Formula, Symmetry, System, Method, Remark, Result
TaNbPt4, "Cmmm, orthorhombic", -, RPA@r²SCAN, -, ΔE_mix vs. I4/mmm TaPt2 and I4/mmm NbPt2 -0.928 meV per atom
GaNbO4, "I-4, tetragonal", "Zn substitutional on Ga (ZnGa), 1-in-4 replacement", r2SCAN, -, net spin magnetization integrated over the cell 1 μ_B; maximum site-projected spin moment 0.108 μ_B
IrNiCu2(110) surface, "P4mm, tetragonal", 9.2 Å slab, r²SCAN+rVV10, -, electron work function 5.10 eV
Pd7InBi2Te2, "I4/mmm, tetragonal", "neutral missing Pd atom (VPd) (10-fold site), 24-atom supercell", BEEF-vdW, -, D(E) averaged from about 0.4 eV below to about 0.4 eV above EF 0.446 states/eV per atom
NbPt5Cu2, "C2/m, monoclinic", -, r2SCAN, -, D(E) averaged from about 0.4 eV below to about 0.4 eV above EF 0.584 states/eV per atom
TiPd4Al3(11-20) surface, "R-3m, rhombohedral", 8.7 Å slab, PBEsol, -, D(E) averaged from about 0.2 eV below to about 0.2 eV above EF 0.590 states/eV per atom
Pb3TiO5, P21, "Ag substituting for Pb (site 2 of 3), 8.33% Ag", HSE06, -, calculated largest energy gap near the Fermi level 2.077 eV; calculated ε(lowest unoccupied) − ε(highest occupied) 1.497 eV; net spin magnetization integrated over the cell 1 μ_B; maximum site-projected spin moment 0.481 μ_B
W2MoAl3N6, "P3m1, trigonal", -, r2SCAN, doubtful: the cell's symmetry or starting geometry may have kept it from a lower structure, D(E) averaged from about 0.4 eV below to about 0.4 eV above EF 0.280 states/eV per atom; spin polarization near the Fermi level -26.50 %; maximum site-projected spin moment 0.333 μ_B
TiRhPtZn, I-4m2, -, r2SCAN, -, calculated energy band gap 0.00 eV
LaTi3O7, "P2_1/m, monoclinic", "Cl substitutional on O (ClO) (site 5 of 7), 1-in-28 replacement", mBEEF, "doubtful: a missing or small moment may come from starting with too little spin, or none", D(E) averaged from about 0.4 eV below to about 0.4 eV above EF 0.402 states/eV per atom
Nb7Ir6, "R-3m, rhombohedral", "neutral N in an interstitial position (N_i), 52-atom supercell", PBEsol, -, D(E) averaged from about 0.4 eV below to about 0.4 eV above EF 0.799 states/eV per atom
Zr2NiCu3Si4, "P-4m2, tetragonal", "Ag substitutional on Cu (AgCu) (site 1 of 3), 1-in-12 replacement", MACE-MPA-0 (machine-learned potential), -, substitution energy E_sub 1.10 eV
Sc3TeSe(010) surface, "P2_1/m, monoclinic", 5.8 Å slab, r2SCAN, doubtful: the cell's symmetry or starting geometry may have kept it from a lower structure, electron work function 3.23 eV
CsRbLi2Mo2O8, P3, -, PBEsol, -, incompressibility 24 GPa
AlGaNb2O8, P-1, -, MACE-MPA-0 (machine-learned potential), -, V/N 10.8 Å³/atom
RbKMgH4, I4mm, "(100) surface, 10.1 Å film", HSE06, -, surface energy σ 0.33 J/m²
HgGeSe(100) surface, "Pmn2_1, orthorhombic", 11.6 Å slab, PBEsol, -, VBM depth below vacuum 4.59 eV
Sn4Bi2P, "R-3m, rhombohedral", -, PBEsol, -, incompressibility 49 GPa
UHg2, "P6/mmm, hexagonal", -, WC, -, net magnetic moment μ 1.07 μB/atom
Sr2TaO4, I4/mmm, "(100) surface, 4.0 Å film", r2SCAN, -, electron work function 2.62 eV
SrHfO3, "Pnma, orthorhombic", "vanadium substitutional on Sr, 1-in-8 replacement", PBEsol+DMFT, -, largest screened d-shell local moment in the paramagnetic phase 2.906 μ_B; largest equal-time local magnetic moment of any d shell 2.970 μ_B
Sc2HfPd3Ge3, Amm2, "(110) surface, 7.3 Å film", optPBE-vdW, -, D(E) averaged from about 0.2 eV below to about 0.2 eV above EF 0.638 states/eV per atom
Au8Ag3Al2, Cmmm, "(010) surface, 7.5 Å film", HSE12, -, D(E) averaged from about 0.2 eV below to about 0.2 eV above EF 0.189 states/eV per atom
LaFe4Al8, "I4/mmm, tetragonal", "neutral missing Al atom (VAl) (10-fold site), 26-atom supercell", PBEsol+DMFT, -, largest screened d-shell local moment in the paramagnetic phase 1.514 μ_B; largest equal-time local magnetic moment of any d shell 2.182 μ_B